DFT results

[r²SCAN] In2SnSr5 (I4/mcm, #140): E_form = -0.55 eV per atom
[r²SCAN] β-V2N (P-31m): lightness in the CIE L*a*b* color space = 81, CIELAB a* = -1, b* (CIELAB color) = 3, CIELAB chroma C* = 3
[r²SCAN] BiP3Sc4 (P63/mmc, #194): average volume of scandium atoms by Bader partitioning = 11.1 Å³, average volume of bismuth atoms by Bader partitioning = 36.9 Å³, average volume of phosphorus atoms by Bader partitioning = 27.8 Å³
[r²SCAN] Ni4SnU (F-43m, #216): mean Bader charge on uranium atoms = 1.28 e, mean Bader charge on nickel atoms = -0.35 e, mean Bader charge on tin atoms = 0.13 e
[r²SCAN] Y2Zn3Ga (Pmm2): V_zz(Ga) = 7.28 ×10²¹ V/m², η_Q(Ga) = 0.07, size of the Ga NMR quadrupolar coupling C_Q = 30.1 MHz, highest-frequency Ga NQR line = 15.1 MHz
[r²SCAN] Cr3Mo4 (I4/mmm, #139): elastic stiffness constant C11 = 394 GPa, elastic stiffness constant C12 = 65.7 GPa, elastic stiffness constant C13 = 74.4 GPa, elastic stiffness constant C33 = 410 GPa, elastic stiffness constant C44 = 88.4 GPa, elastic stiffness constant C66 = 91.7 GPa
[r²SCAN+rVV10] C6H6N4O8 (P-1, #2): density-of-states mass of conduction electrons = 8.6 mₑ, effective density of states in the conduction band at 300 K = 6.4e+20 per cm³, energy separation to the next conduction band = 0.03 eV, hole effective mass = 5.8 mₑ, density-of-states mass m_d* for holes = 7.9 mₑ, N_V (300 K) = 5.6e+20 per cm³
[r²SCAN] iron digermanide (FeGe2) (C2/m, #12): mean Bader charge on iron atoms = 0.01 e, mean Bader charge on germanium atoms = 0.00 e
[r²SCAN+rVV10] CsSe8Tl2U3 (Cm, #8): net magnetic moment μ = 0.36 μ_B/atom
[r²SCAN] HfO4Sr2 (P42/ncm, #138): modulus of elasticity in shear = 63.9 GPa, Young's modulus = 165 GPa, transverse contraction ratio = 0.29, calculated density = 6.51 g/cc, modulus of hydrostatic compression = 129 GPa, A^U = 0.34
[r²SCAN] FeNiZr6 (Amm2, #38): T_N = 332 K, T_ord (mean field) = 497 K, θ_CW = 217 K, magnon bandwidth = 316 meV, spin-wave velocity along the fastest direction = 79 km/s, slowest magnon speed = 33 km/s
[r²SCAN+rVV10] Mo2Se2TaTe4 (R3m, #160): bulk modulus K = 42 GPa
[r²SCAN] potassium sesquioxide (K4(O2)3) (Cc, #9): V/N = 16.8 A^3/atom
[r²SCAN] Cu2In2Ti3 (Cmmm, #65): electronic density of states at the Fermi level N(E_F) = 0.45 per eV per atom
[r²SCAN] Ag3FO (P21/c, #14): m_e* = 1.10 mₑ
[r²SCAN] BaEu2F8 (C2/m, #12): net magnetic moment μ = 0.00 μ_B/atom
[r²SCAN+rVV10] C4H8ClN5 (P-1, #2): mean Bader charge on carbon atoms = 1.16 e, mean Bader charge on hydrogen atoms = 0.35 e, mean Bader charge on nitrogen atoms = -1.33 e, mean Bader charge on chlorine atoms = -0.77 e
[r²SCAN+U] La4MgMn3O12 (P-1, #2): minimum Mn–O interatomic distance = 1.91 angstrom, minimum Mg–O interatomic distance = 2.05 angstrom, minimum La–O interatomic distance = 2.42 angstrom
[r²SCAN] Mg2Hg (Pnma): bulk modulus K = 52 GPa
[r²SCAN+rVV10 shifted to the HSE06 gap] BaCaZnTe3 (Cmcm): calculated optical absorption onset relative to E_g = 0.40 eV, direct-transition absorption onset at α = 10 × 10⁴ cm⁻¹ = 3.39 eV, coefficient of direct absorption for 589 nm light = 0.00 per μm, ideal solar cell efficiency η (thickness L = 0.5 μm, direct absorption) = 11.3 %
[r²SCAN] Pd2Pt8Ta (C2/m, #12): size of the Pd NMR quadrupolar coupling C_Q = 18.6 MHz, highest-frequency Pd NQR line = 5.49 MHz
[r²SCAN] MnPd5Zn6 (Immm, #71): electronic density of states at the Fermi level N(E_F) = 0.26 per eV per atom
[r²SCAN+U] F6LiSrTi (Cc, #9): splitting between the top valence band and the next same-spin band = 0.00 eV
[r²SCAN] NPdTi6 (P-1, #2): bulk modulus K = 138 GPa